According to HISS, a substitutional Mg impurity at the Si site complexed with a C-on-Si antisite defect (Mg_Si–C_Si) in 4H-SiC (hk configuration on Si sites, total magnetic moment 3 μ_B for q = +1 and 2 μ_B for q = 0) (remark: the spin is unsure; such values missed their lab check) has an emission FWHM at 0 K for electron capture in charge state +1 of 0.42 eV.